{"formula": "a-InGaZnO4 cooled at a rate of 270 × 10¹² K/s", "case": "In atom (neighbours O at 2.08, 2.15, 2.18 and 2.38 Å; nearest metal Ga at 2.99 Å; 1.13 Å from the defect) with the most spin in its sphere at an O vacancy (charge +1; the missing O was bonded to 2 In and 1 Ga; nearest metals In at 1.1 Å, In at 2.4 Å, Ga at 2.9 Å, Ga at 3.3 Å and Zn at 3.7 Å)", "xc": "LAK on r2SCAN geometries", "remark": "a learned potential made the glass; the structure isn't a minimum in HSE06; this form is never the stable one in HSE06", "s-channel spin population in the atom's projector augmented-wave sphere [electrons]": 0.105, "on-site p spin magnetisation within the PAW radius [electrons]": 0.059, "d spin density integrated over the atom's PAW sphere [electrons]": 0.004}